First-principles data

formula & symmetry & system & functional & remark & result \\
\hline
the gas-phase dissociation AlMe2(CH2Ph) → AlMe2 + CH2Ph & - & - & ωB97M-V//ωB97X-D3(BJ) & not checked against measurements & bond strength (BDE, 0 K) 3.14 eV \\
BeO & P63mc & slip by 1/3[1-100] on (0001), in the glide set, under 2% tensile biaxial strain in the plane & LDA on r2SCAN geometries & not checked against measurements & unstable SFE with out-of-plane relaxation only 1610 mJ/m²; GSFE at full slip (normal relaxation only) 90.9 mJ/m² \\
amorphous oxide with a metal composition of In:Ga:Zn = 3:1:2 & - & O atom (bonded to 3 In and 1 Zn; 2.72 Å from the defect) at interstitial H (charge -1; as a hydroxyl; nearest metals Zn at 2.4 Å, Zn at 2.4 Å, Zn at 2.5 Å, In at 2.8 Å and In at 2.9 Å) & HSE06 on r2SCAN geometries & such values missed their lab check; a learned potential made the glass; metals trap two of the electrons, and in HSE06 such forms are almost never as stable as charge +1 & ¹⁷O QCC (C_Q) 2.04 MHz \\
α-quartz silica & No. 154 & Al dopant on a Si site (AlSi), charge +1, spin 1, about C2 symmetry, nucleus: Si with 4 O at 1.60 to 1.61 Å, 3.73 Å from the atom with the most spin, mean of 2 alike & HSE06 & HSE06, which gave the structure, may spread the hole too far; the isotropic part lacks core polarization & isotropic hyperfine interaction with the ²⁹Si nucleus 1.94 MHz; b(²⁹Si) (A∥ = a + 2b) -0.27 MHz \\
pristine Cu(111) & - & bis(ethylcyclopentadienyl)ruthenium adsorbed on a full inhibitor layer of butanethiol (bound by BuSH → C4H9S* + ½ H2; 6.1 per nm²), 1.48 nm² cell & r2SCAN+rVV10 & not checked against measurements & molecular E$_{ads}$, negative for exothermic adsorption -0.45 eV \\
gaseous SnMe3(OSiH3) & - & name: trimethyl(siloxo)tin & ωB97M-V//ωB97X-D3(BJ) & - & C 2p character of the vertically ionized orbital 39 %; O 2p character of the vertically ionized orbital 35 %; H 1s character of the vertically ionized orbital 14 %; Sn 5p character of the vertically ionized orbital 6 %; r.m.s. radius of the orbital that loses an electron on vertical ionisation 2.3 Å \\
AlN (wurtzite), Lu content 4.17% of cation sites & - & stress-free, one quasi-random Al46Lu2N48 cell, single domain & r2SCAN+rVV10 & - & clamped-ion piezoelectric constant e33 -0.45 C m⁻²; internal-strain part of the piezoelectric stress constant e33 2.02 C m⁻²; frozen-ion elastic constant C33 457 GPa \\
Mn-doped Σ11 (113)[1$\bar{1}$0] symmetric tilt grain boundary in fcc Ir & - & one solute atom per 0.86 nm² & r²SCAN & only its sign was checked against measurements & Rice-Wang change in work of separation per solute atom, solute at its most stable site on either fracture surface (negative if embrittling) -0.46 eV; areal change in separation energy caused by the solute, for the most favorable site on either fracture surface -0.09 J/m2 \\